DFT (r2SCAN) predicts that Hf2Zr2B2Cl3 (#160) (wavelength: 633, thickness: 10) has a C* value in CIELAB colour space of 12, a total solar absorptance of a smooth, flat surface of 57 %, a VLT of a 10 nm film of 52 % and a width of the photon-energy interval showing hyperbolic behaviour of 0.22 eV.
DFT (PBEsol) gives CaZrPt (F-43m) (wavelength: 633, thickness: 10) a C* value in CIELAB colour space of 23, a total solar absorptance of a smooth, flat surface of 46 %, a VLT of a 10 nm film of 43 % and a width of the photon-energy interval showing hyperbolic behaviour of 0.00 eV.
DFT (PBEsol) gives Pd2CdIn2 (P-3m1) (wavelength: 633, thickness: 10) a C* value in CIELAB colour space of 5, a total solar absorptance of a smooth, flat surface of 34 %, a VLT of a 10 nm film of 31 % and a width of the photon-energy interval showing hyperbolic behaviour of 0.00 eV.